Computed values

Crystal	Space group	Method	Lowest plasmon energy (best-conducting or mean polarization) [eV]
SrMg2In2	I4/mmm	r²SCAN+rVV10, for the best-conducting or the mean polarisation	10.94
Na₃SrNiGe	P4/nmm	r²SCAN, for the best-conducting or the mean polarisation	5.56